K$_{2}$CoF$_{2}$Br$_{2}$ (C2/m), -1% (001) biaxial strain by r2SCAN meta-GGA → magnetic moment 0.43 μB/atom
FeGa (Cmcm) by DFT (PBEsol) (remark: not the ground state) → magnetic moment 0.91 μB/atom
Mn$_{7}$S$_{3}$Te$_{4}$ (Imm2), lattice parameters set to Zn$_{7}$S$_{3}$Te$_{4}$ values by HSE06 hybrid DFT → magnetic moment 2.50 μB/atom
SmNi2P2 (samarium nickel phosphide) (Fmmm), +2% biaxial strain in the (001) plane by HSE03 → magnetic moment 0.00 μB/atom
cobalt platinum fluoride CoPtF$_{6}$ (R$\bar{3}$), +1.6% (10$\bar{1}$0) biaxial strain by TASK → magnetic moment 0.38 μB/atom
Mn5HgS2Te4 (P3m1) by r2SCAN meta-GGA (remark: not the ground state) → magnetic moment 2.08 μB/atom
Fe$_{5}$Ni intermetallic (P4/mmm) by r2SCAN-L (remark: not the ground state) → magnetic moment 2.28 μB/atom
MnCuZn$_{6}$ intermetallic (P4/mmm) by HISS → magnetic moment 0.51 μB/atom